r2SCAN+rVV10 run on thallium titanium oxide Tl8TiO6 in R-3, (01-12) slab finished: surface formation energy = 0.3 J/m^2